Computed values

## monoclinic BaIrO3 (space group C2/m, no. 12), Cu dopant on an Ir site (Cu_Ir) (site 2 of 4), 1 in 6
r²SCAN+rVV10 results
remark: doubtful: it includes the strain energy of another functional's geometry
substitution energy E_sub: 0.22 eV